DFT results

The reaction O-H* + HfI4 → O-HfI3* + HI at a full inhibitor layer of (dimethylamino)trimethylsilane (bound by SiMe3(NMe2) + H* → SiC3H9* + C2H7N; 2.8 per nm²), less one molecule per cell, on amorphous SiO2 surface with an OH density of 4.1 nm⁻² (supercell area of 1.45 nm²) was studied in r2SCAN+rVV10 (remark: one patch of a glass that a learned potential made; the slab has a lower form), where its H–I distance of the forming or breaking bond in the activated complex equals 1.77 Å, its Hf–O distance of the forming or breaking bond in the activated complex equals 2.10 Å, its O–H distance of the forming or breaking bond in the activated complex equals 1.43 Å and its Hf–I distance of the forming or breaking bond in the activated complex equals 3.25 Å.

Within HSE06 (relaxed in HSE06), the N_O defect in melt-quenched amorphous InGaZnO4 (quench rate: 270 K/ps) (O site coordinated by one Ga (1.84 Å), two Zn (1.98, 2.15 Å) and one In (2.20 Å) in the pristine host, Fermi level at CBM, relative to ½N2 and ½O2) (remark: a learned potential made the glass; not checked against measurements, and a related check on crystals missed; one site in one model) is found to have a charged-state formation energy (q = +1) of 6.01 eV, a charged-state formation energy (q = 0) of 4.69 eV and a charged-state formation energy (q = -1) of 3.64 eV.

AlMe2(OiPr) adsorbed on bare Si(100), with buckled dimers (p(2×2)) (coverage 0.85 per nm², reacted: split into AlC4H10O (on Si) and CH3 (on Si), 1 Al-C bond opened) was studied in r2SCAN+rVV10 (remark: this method missed its lab check; counts from the monomer, though the vapour can be largely dimers; other products may be lower), where its energy change on reactive adsorption of the gas-phase molecule (negative if exothermic) equals -3.57 eV.

Within rev-vdW-DF2, decomposition of adsorbed CNC(CH2)NC to adsorbed CH2CNC and adsorbed CN on Ru(0001) with 3.9 preadsorbed N atoms per nm² (A = 1.02 nm²) (remark: not checked against measurements; the layer rearranges into a higher form than its reference, and a lower one may exist; the search may have missed a lower arrangement of the layer) is found to have a reaction energy relative to isolated adsorbed species, without coadsorbate interactions of 0.23 eV.

one K atom on free-standing single-layer h-BN from which one hexagonal ring of six atoms is removed (at its final position after adsorption) was studied in r2SCAN+rVV10, where its electrons lost by K according to Bader charge analysis equals 0.83 e, its μ_K (Hirshfeld) equals 0.10 μB, its total magnetisation equals 1 μB, its shortest potassium–nitrogen distance equals 2.80 Å and its shortest potassium–boron distance equals 2.89 Å.

a free-standing (101) film of 5 cation layers cut from tetragonal (P42/nmc) HfO2 (indexed on a 3.6 × 3.6 × 5.2 Å cell, with 1 × (O replaced by 2 F) on each face per 45 Å² cell) was studied in r2SCAN+rVV10 (remark: not checked against measurements; it may have no barrier to the lower form; only metastable), where its layer-averaged bond length for cation layer 1 (layer 1 outermost, both faces averaged) equals 2.107 Å, its layer-averaged bond length for cation layer 2 (layer 1 outermost, both faces averaged) equals 2.142 Å and its layer-averaged bond length for cation layer 3 (layer 1 outermost, both faces averaged) equals 2.145 Å.